Calculated properties

Calculations on V-doped SiGe (F-43m, 6.25% of Ge sites substituted, 1.5×10²¹ cm⁻³) (ordered alloy, periodically repeated neutral dopants, lattice constants fixed at the undoped r2SCAN values, no SOC) with HSE06 on r²SCAN geometries (remark: not checked against measurements; its carriers are neither clearly free nor bound) yield an energy of the L valley above the CBM (undoped) of 0.426 eV.

Calculations on C_N at the Σ5 (210)[001] symmetrical tilt grain boundary in B1 TiN (N substitutional site, 1.0 Å off the boundary plane, 1 solute/0.80 nm²) with DFT (r2SCAN) (remark: not checked against measurements) yield an E_seg relative to a substitutional site in bulk TiN (negative if bound) of 0.39 eV.

Calculations on the reaction 7/5 WO2Cl2(g) + 4/5 SiH(CH3)3(g) → W(s) + 2/5 WOCl3(g) + 4/5 SiCl2(g) + 12/5 CO(g) + 4 H2(g) with optB88-vdW//rev-vdW-DF2 (remark: this method missed its lab check, putting depositions too far uphill) yield an electronic energy of reaction of 6.95 eV, a ΔG_rxn (200 °C, each gas at 1 bar) of 2.76 eV, a ΔG_rxn (300 °C, each gas at 1 bar) of 2.05 eV and a ΔG_rxn (400 °C, each gas at 1 bar) of 1.34 eV.

With B3LYP-D4/C-PCM with no outer waters, we obtain for [Ba(C2H7O7P2)(H2O)6]⁺ in aqueous solution (dodecahedral, singlet, ligand bound by 2 phosphoryl O, protonated at alcohol O and phosphoryl O ×3; ligand, in any protonation state: 1-hydroxyethane-1,1-diphosphonate) a minimum Ba–O(phosphoryl) bond distance of 2.751 Å, a maximum Ba–O_phosphoryl distance of 2.779 Å, a shortest Ba–OH2 bond length of 2.810 Å and a longest Ba–water bond distance of 2.847 Å.

With r²SCAN-D4/SMD//B3LYP-D4, we obtain for the aqueous cleavage of the Al-O bond of Al(OH)2(H2O)-OAl(OH)2(H2O) (a cluster model of Al2O3) by HCl (3 further explicit waters, etchant at 1 mol/L, its parts already together, a path on which the metal first binds the new group) (remark: this method missed its lab check; the vibrations don't confirm a saddle; includes the metal's uptake of water; the metal may hold too few waters; forms with a further bridge, which can be much lower, were left out) a ΔG_TS2 relative to the free reactants (Al-O breaking, T = 25 °C) of 0.2 kJ/mol.

With HSE06 on r²SCAN geometries, we obtain for Be_i at the Ga-terminated core of the 30° Shockley partial in gallium antimonide [F-43m] (Burgers vector 1/6⟨112⟩, line along ⟨110⟩, glide plane (111), core structure: glide set, with its core atoms paired along the line, one defect per 17.3 Å of line) (remark: not checked against measurements; an electronic state is unsure) a thermodynamically stable defect charge state at the core, midgap Fermi level of 0.00 e, an equilibrium charge state q in the bulk for E_F = E_VBM + E_g/2 of 0.00 e and an ε(+2/0) − E_VBM,bulk at the core of 0.25 eV.

With r²SCAN molecular dynamics, we obtain for one impact of a neutral 25 eV N atom on rearranged form of bare β-Si3N4(0001) (incident along the normal, aimed at a point 0.1 Å from the highest Si atom, on a line that passes 0.10 Å from Si 0.6 Å below the top and 1.66 Å from N at the top, slab at 0 K) (remark: one trajectory, not a mean) an E_kin of the remaining atoms at the final time step (248 fs) of 4.50 eV, an increase in potential energy at the end of the 248 fs run of 5.93 eV and a final energy loss to the surrounding solid through damping after 248 fs of 11.30 eV.

With r²SCAN+rVV10//rev-vdW-DF2, we obtain for CH2OH adsorbed on the Rh(111) surface with 1.3 preadsorbed acetylacetonate ligands per nm² (1.57 nm² cell, acac: acetylacetonate) (remark: the same calculation in rev-vdW-DF2 missed its lab check on clean surfaces; the slab's lower magnetic state isn't used; the clean surface's cell may differ in width) a change in adsorption energy relative to the clean surface (positive = weaker binding) of -0.03 eV.

With rev-vdW-DF2, we obtain for an ordered monolayer of the alkyne C12H5F17 (R-C≡CH → RCC* + ½ H2, R = 1H,1H,2H,2H-perfluorodecyl) on bare Au(111) (2.29 molecules per nm², 1 per cell) (remark: this kind of calculation missed its lab check; such changes were mostly too negative; without the herringbone reconstruction) a WF shift vs. uncoated substrate of -0.63 eV.

With r²SCAN on HSE06 geometries, we obtain for Al on La's site next to a vacancy of O in hexagonal La2O3 [P-3m1] (charge -2, spin 1, on the O site with 4 La at a mean 2.39 Å, about C1 symmetry, nucleus: La with 6 O at 2.38 to 2.84 Å, with the most spin) (remark: the ground state is unsure; probably depends on the cell's size) a Voronoi spin population of the atom of 0.182 electrons.

With harmonic transition-state theory on r²SCAN+rVV10//rev-vdW-DF2, we obtain for the surface reaction HCHO_ads → CH2_ads + O_ads on Ti5Si3(0001), Si/Ti termination (remark: the same calculation in rev-vdW-DF2 missed its lab check on barriers; run without spin, with rev-vdW-DF2's change with spin added; the program warned about an electronic state) a base-10 logarithm of the forward reaction rate constant in s⁻¹ at 200 °C of 6.8, a base-10 logarithm of the forward reaction rate constant in s⁻¹ at 300 °C of 8.0, a base-10 logarithm of the forward reaction rate constant in s⁻¹ at 400 °C of 8.7 and a log10 of the reactive sticking probability at 300 °C of 0.0.

Calculations on the gas-phase ligand-exchange reaction B(CH3)3 + SiCl(CH3)3 → BCl(CH3)2 + Si(CH3)4 with PBE0-D3(BJ)//ωB97X-D3(BJ) (remark: not checked against measurements) yield a Δ_rH(298 K) of 15.6 kJ/mol.

With a mean-field microkinetic model on RPBE//rev-vdW-DF2 (worse than guessing on published processes), we obtain for thermal ALD of Ni2Al3 on Al-terminated Ni2Al3(10-11) from Ni(dmap)2, then Al(CH3)2Cl, then H2 (doses: 10 Pa for 2 s then 100 Pa for 10 s then 100 Pa for 10 s, with 5 s purges, dmap: 1-dimethylamino-2-propoxide) (remark: this model missed its lab check; growth from the precursor alone may be false; the precursor already loosens a ligand as it lands; the model has no sink for the precursor's carbon, so any that stays limits growth; saturation is unsure, as dense layers rebuild the surface; the cycles deposit an excess of the co-reactant's metal, with solid C favoured; the co-reactant alone keeps depositing its own metal) a net growth per cycle (GPC) of Al at 300 °C of 3.1 atoms/nm² and a net growth per cycle (GPC) of Ni at 300 °C of 0.00 atoms/nm².

With r²SCAN+rVV10, we obtain for an isolated Cr adatom on a 1T-PtSe2 monolayer (remark: may depend on the cell and k-mesh) a minimum adatom–Se distance in the ground-state adsorption geometry of 2.54 Å, a height h at the preferred adsorption site, above the top atom of the clean surface of 1.43 Å, a Bader partial charge at the energetically preferred site of 0.83 e and an abs(μ_spin) on the adatom (Hirshfeld, lowest site) of 4.36 μ_B.

Calculations on an O atom (bonded to 2 Ga and 1 Zn; 3.43 Å from the defect) at interstitial H (charge -1; as a hydroxyl; nearest metals Ga at 2.2 Å, Zn at 2.5 Å, Ga at 2.5 Å, Ga at 2.7 Å and Ga at 3.1 Å) in amorphous oxide of Ga and Zn in the atomic ratio 5:1 with DFT (r2SCAN) (remark: such values missed their lab check; a learned potential made the glass; metals trap two of the electrons; includes a lasting rearrangement of the glass) yield a ¹⁷O QCC (C_Q) of 5.38 MHz and an EFG asymmetry parameter η of 0.35.

Calculations on an O atom (bonded to 4 Zn; 2.85 Å from the defect) at an O vacancy holding one H (charge -1; as H on metal; the missing O was bonded to 1 Ga and 3 Zn; nearest metals Zn at 1.3 Å, Ga at 1.7 Å, Zn at 2.0 Å, Zn at 2.1 Å and Zn at 3.2 Å) in amorphous oxide of Ga and Zn in the atomic ratio 1:2 with HSE06 on r²SCAN geometries (remark: such values missed their lab check; a learned potential made the glass; it may ionize in a larger cell; metals trap two of the electrons, and in HSE06 such forms are almost never as stable as charge +1) yield a ¹⁷O QCC (C_Q) of 5.98 MHz.